Simulation summary

With rev-vdW-DF2//r2SCAN+rVV10, we obtain for WCl5 adsorbed on a full inhibitor layer of acetylacetone (enol) (bound by Hacac + OH* → C5H7O2* + H2O; 3.6 per nm²), less one molecule per cell, on non-crystalline Al2O3 with 7.2 surface OH groups per square nanometer (1.11 nm² cell) (remark: not checked against measurements; one patch of a glass that a learned potential made; the slab has a lower form) a molecular ΔE_ads (negative for binding) of -0.95 eV.

Calculations on Mo(CO)6 adsorbed on a full inhibitor layer of bis(dimethylamino)dimethylsilane (bound by SiMe2(NMe2)2 → SiC4H12N* + C2H6N*; 1.3 per nm²) on clean W(110) (1.48 nm² cell) with optB88-vdW//r2SCAN+rVV10 (remark: not checked against measurements; it binds more strongly between the inhibitors) yield a molecular ΔE_ads (negative for binding) of -0.55 eV.

Calculations on MoO2Cl2 adsorbed on a full inhibitor layer of acetylacetone (enol) (bound by Hacac + OH* → C5H7O2* + H2O; 0.7 per nm²) on amorphous SiO2 with a methylated surface, used as a model of SiOCH, having 2.8 Si-CH3 and 1.4 OH per square nanometer (1.45 nm² cell) with rev-vdW-DF2//r2SCAN+rVV10 (remark: not checked against measurements; one patch of a glass that a learned potential made; the slab may have a lower form) yield a molecular ΔE_ads (negative for binding) of -0.40 eV.

With r2SCAN+rVV10, we obtain for isopropoxodimethylaluminium adsorbed on clean Ru(0001) (1.01 nm² cell) a molecular ΔE_ads (negative for binding) of -2.57 eV.